Simulation summary

Crystal  Symmetry  Case  Theory  Surface formation energy [J m⁻²]
orthorhombic Ca-Ag compound CaAg2  Imma  (011) face  r2SCAN  0.72